At the r2SCAN+rVV10 level, O₆P₂Sn (space group No. 14) shows a me* along [101] of 1.3 m0, an electron effective mass along the b axis of 1.8 m0 and an electron m* at 16° relative to [10−1] of 2.6 m0. At the r2SCAN+rVV10 level, RaTe₃ (space group No. 113) shows an ab-plane effective electron mass of 0.53 m0 and an effective mass of electrons along the crystallographic c axis of 1.9 m0. According to r2SCAN+rVV10, C8H18BrNO2SZn (space group P-1) has an effective electron mass at 5° to the b* axis of 1.0 m0, an electron m* at 17° relative to [101] of 2.3 m0 and an electron m* at 4° relative to [10−1] of 32 m0. According to r2SCAN+U, CrF₉Tl₃Zn₂ (space group No. 12) has an electron effective mass along the b axis of 0.59 m0, an electron effective mass in a direction tilted 6 degrees from the perpendicular to the ab plane of 0.76 m0 and a me* at 6° from a of 4.6 m0. At the DFT-r2SCAN level, CsF₄Zn (space group No. 15) shows an effective mass of electrons along the crystallographic c axis of 1.6 m0, an electron effective mass along the b axis of 1.6 m0 and an electron effective mass m* parallel to the reciprocal axis a* of 46 m0. At the DFT-r2SCAN level, CaHO₄P (space group No. 1) shows an electron m* at 10° relative to [1−11] of 0.52 m0, an electron m* at 11° relative to [1−1−1] of 0.55 m0 and an electron m* at 17° relative to [110] of 0.57 m0. At the r2SCAN+U level, Cl₆GeU (space group No. 148) shows an ab-plane effective electron mass of 4.1 m0 and an effective mass of electrons along the crystallographic c axis of 3.5 m0. At the r2SCAN+U level, Sr2Mn(BO3)2 (space group C2/m) shows an electron effective mass in a direction tilted 6 degrees from the perpendicular to the ab plane of 0.41 m0, a me* at 6° from a of 0.68 m0 and an electron effective mass along the b axis of 0.87 m0. According to r2SCAN+rVV10, C₁₃H₁₃F₃N₂O₂ (space group No. 2) has a conduction-band effective mass 2° off the bc-plane normal of 32 m0. At the r2SCAN+rVV10 level, Cl₆RbRhTl (space group No. 149) shows an ab-plane effective electron mass of 36 m0. At the r2SCAN+rVV10 level, Ba₂LaLiTe₄ (space group No. 10) shows an electron effective mass along the b axis of 0.30 m0, a me* along [101] of 0.31 m0 and a me* along [10−1] of 3.1 m0. According to r2SCAN+rVV10, Pb4MgSe5 (space group R-3m) has an ab-plane effective electron mass of 0.32 m0 and an effective mass of electrons along the crystallographic c axis of 0.17 m0. According to r2SCAN+rVV10, C9H10NO12Tb (space group P-1) has an electron effective mass along the b axis of 2.8 m0. According to DFT-r2SCAN, N₃Sr₂V (space group No. 64) has a conduction-band effective mass along a of 0.36 m0, an effective mass of electrons along the crystallographic c axis of 1.4 m0 and an electron effective mass along the b axis of 3.6 m0. According to r2SCAN+U+rVV10, Br₈CoFe₂Tl (space group No. 1) has an electron m* at 5° relative to [1−10] of 3.3 m0 and an electron m* at 6° relative to [110] of 11 m0. According to DFT-r2SCAN, AgAlCuF₆ (space group No. 163) has an ab-plane effective electron mass of 17 m0. At the DFT-r2SCAN level, K₄O₄Rh (space group No. 12) shows an electron effective mass in a direction tilted 5 degrees from the perpendicular to the ab plane of 5.5 m0, a me* at 5° from a of 29 m0 and an electron effective mass along the b axis of 50 m0. According to DFT-r2SCAN, Be₂CsF₈Ga (space group No. 166) has an ab-plane effective electron mass of 0.70 m0 and an effective mass of electrons along the crystallographic c axis of 0.71 m0. According to r2SCAN+rVV10, NaNp2Cl8 (space group P-1) has a conduction-band effective mass 3° off the bc-plane normal of 6.7 m0 and an electron effective mass along a direction 2° from [001] of 16 m0. According to r2SCAN+U, Ba₃Hf₂O₉U (space group No. 164) has an ab-plane effective electron mass of 0.74 m0 and an effective mass of electrons along the crystallographic c axis of 1.4 m0. At the r2SCAN+rVV10 level, C₇H₅N₃OS (space group No. 14) shows a me* at 4° from a of 2.2 m0, an electron effective mass in a direction tilted 4 degrees from the perpendicular to the ab plane of 8.3 m0 and an electron effective mass along the b axis of 11 m0. At the DFT-r2SCAN level, BaO₆PuTm (space group No. 163) shows an ab-plane effective electron mass of 18 m0 and an effective mass of electrons along the crystallographic c axis of 26 m0. At the DFT-r2SCAN level, Y3SbS6 (space group Cmc21) shows an electron effective mass along the b axis of 0.78 m0, a conduction-band effective mass along a of 1.1 m0 and an effective mass of electrons along the crystallographic c axis of 1.7 m0. According to r2SCAN+rVV10, C₁₈H₁₄Cl₂N₂O₂ (space group No. 2) has a me* at 8° from a of 5.6 m0, an effective electron mass at 3° to the b* axis of 10 m0 and an electron effective mass along a direction 19° from [001] of 22 m0.